Formula & Space group & System & Functional & Remark & Base-10 logarithm of the solid solubility of oxygen at 100 °C in atoms per matrix atom & Base-10 logarithm of the solid solubility of oxygen at 400 °C in atoms per matrix atom & Base-10 logarithm of the solid solubility of oxygen at 800 °C in atoms per matrix atom \\
\hline
W$_2$C & P$\bar{3}$1m & O interstitial (O$_{\mathrm{i}}$), under 1 bar each of H2O and H2, if no compound forms & RPBE on rescaled r²SCAN geometries & not checked against measurements & -34.7 & -20.3 & -13.5 \\
NbC & Fm$\bar{3}$m & O interstitial (O$_{\mathrm{i}}$), O takes a site of C and pushes that atom out, under 1 bar of O2, if no compound forms & PBEsol on rescaled r²SCAN geometries & not checked against measurements; the defect's cell may have distorted, which slightly raises its energy & -22.7 & -14.0 & -9.9 \\